We ran MACE-MPA-0 (machine-learned potential) on RbTlGa2Se2Te2 (F222) and found that its ΔE$_{mix}$ vs. Fmmm TlGaSeTe and Fmmm RbGaSeTe is 2.882 meV atom⁻¹.